HSE06+BSE predicts that silicon carbide (P3m1, no. 156) (+1% strain applied along the [1-100] axis) has a R(589 nm) of 21.16 % and a refractive index n (λ = 589 nm) of 2.704. Experiment gives unstrained SiC (4H, P63mc) a refractive index of 2.6. r2SCAN predicts that BaCrV2O8 (P-3m1, no. 164) (with the lattice vectors of BaMoV2O8) has a R(589 nm) of 12.85 %, a refractive index n (λ = 589 nm) of 2.110, an optical constant k at λ = 589 nm of 0.112, a refractive index n (λ = 193 nm) of 1.724 and an optical constant k at λ = 193 nm of 1.011. PBEsol gives InB3NP3 (Pm, no. 6) (9 GPa) a R(589 nm) of 42.97 %, a refractive index n (λ = 193 nm) of 1.625 and an optical constant k at λ = 193 nm of 2.350. G0W0+BSE gives Cs3SF (Pm-3m, no. 221) a R(589 nm) of 11.30 % and a refractive index n (λ = 589 nm) of 2.013. HSE06 gives HfZr3O8 (I-42m, no. 121) ((100) biaxial strain, ε = -0.75%) a R(589 nm) of 13.79 %, a refractive index n (λ = 589 nm) of 2.182, an optical constant k at λ = 589 nm of 0.000 and a refractive index n (λ = 193 nm) of 2.987. PBEsol predicts that AgCu2S2O10 (C2/m, no. 12) (-1% strain applied along the [010] axis) has a R(589 nm) of 10.89 %, a refractive index n (λ = 589 nm) of 1.041, an optical constant k at λ = 589 nm of 0.712, a refractive index n (λ = 193 nm) of 2.064 and an optical constant k at λ = 193 nm of 0.192. r2SCAN predicts that stannite Cu2HgSnSe4 ((001) biaxial strain, ε = +1.2%) has a R(589 nm) of 28.12 %, a refractive index n (λ = 589 nm) of 2.722, an optical constant k at λ = 589 nm of 1.137, a refractive index n (λ = 193 nm) of 2.081 and an optical constant k at λ = 193 nm of 1.691. PBEsol predicts that Mn3AuN (P-4m2, no. 115) ((110) biaxial strain, ε = -1.5%) has a R(589 nm) of 55.50 %, a refractive index n (λ = 589 nm) of 3.457, an optical constant k at λ = 589 nm of 3.348, a refractive index n (λ = 193 nm) of 1.548 and an optical constant k at λ = 193 nm of 2.298.